Simulation summary

crystal  symmetry  system  method  result  observed
MnS6F2  C2/m  no spin  rev-vdW-DF2  E − E<sub>FM</sub> (FM-initialized reference) 1621 meV per Mn atom  -
TiGeO<sub>4</sub>  No. 141  -  PBEsol  Hill shear modulus 78.25 GPa; Hill Young's modulus E<sub>H</sub> 209.8 GPa; elastic stiffness coefficient c<sub>11</sub> 336.9 GPa; elastic stiffness coefficient c<sub>12</sub> 133.0 GPa; elastic stiffness coefficient c<sub>13</sub> 165.4 GPa  -
HfTiZr<sub>2</sub>Ta<sub>4</sub>Ge<sub>4</sub>  No. 99  +1% uniaxial strain along [100]  PBEsol  calculated electronic band gap 0.00 eV  -
MgIn<sub>2</sub>HfO<sub>6</sub>  No. 148  -1.5% uniaxial strain along [1-100]  HSE06  m<sub>e</sub>* 0.36 m_e  -
1T-ZrTe2  P-3m1  -  r²SCAN+D3(BJ)  elastic stiffness coefficient c<sub>13</sub> 10.24 GPa; elastic stiffness coefficient c<sub>33</sub> 36.32 GPa; elastic stiffness coefficient c<sub>44</sub> 14.97 GPa; ν<sub>H</sub> 0.197  -
V5S8  C2/m  +1% biaxial strain in the (100) plane  MACE-MPA-0 (machine-learned potential)  E<sub>strained</sub> − E<sub>unstrained</sub> 1.427 meV/atom; mean in-plane stress σ<sub>∥</sub> (positive = tensile) 1.362 GPa  -
La<sub>2</sub>NiVO<sub>6</sub>  No. 148  at 4.5 GPa  MVS  mean density of states in a window of roughly ±0.2 eV centred on E<sub>F</sub> 0.521 states/eV per atom; near-E<sub>F</sub> spin polarization -100 %; max. atomic spin moment m<sub>s</sub> 1.605 Bohr magnetons  -
C<sub>8</sub>H<sub>5</sub>IN<sub>2</sub>O<sub>6</sub>  No. 2  -  rVV10  formation energy -0.27 eV atom⁻¹  -
36H-SiC  No. 156  +4.5% uniaxial strain along [0001], other dimensions held  HSE06  calculated E<sub>g</sub>^dir 3.906 eV; E<sub>strained</sub> − E<sub>unstrained</sub> 35.03 meV/atom; σ<sub>uniaxial</sub> (tensile > 0) 23.32 GPa  unstrained SiC (3C, F-43m): smallest direct gap = 6.0 eV (298 K)
Ta<sub>4</sub>Os  No. 87  -  r2SCAN  elastic stiffness coefficient c<sub>33</sub> 372.3 GPa; elastic stiffness coefficient c<sub>44</sub> 101.2 GPa; ν<sub>H</sub> 0.329; polycrystalline P-wave velocity 4.535 km/s; isotropic aggregate V<sub>S</sub> 2.289 km/s; θ<sub>D</sub> from elastic constants 296.7 K  -
InGeTe3  R-3  -1.5% biaxial strain in the (0001) plane  PBEsol+D3(BJ)  calculated electronic band gap 0.56 eV  -
Mn4Ru8SbAs3  Pm-3m  -1.5% uniaxial strain along [001]  r2SCAN  net magnetization 1.00 μB per atom  -